| Crystal | Space group | Case | Theory | Remark | Isotropic component of the phosphorus-31 hyperfine tensor [MHz] | Anisotropic part of the ³¹P hyperfine tensor, (A∥ − a_iso)/2 [MHz] |
|---|---|---|---|---|---|---|
| β-Si3N4 | P63/m | B on Si's site next to P on Si's site, charge -1, spin 1/2, about C1 symmetry, nucleus: P with 4 N at 1.67 to 1.79 Å, part of the defect and with the most spin | DD-PBE0 on HSE06 geometries | this charge is never the stable one; the isotropic part lacks core polarization | 775 | 112 |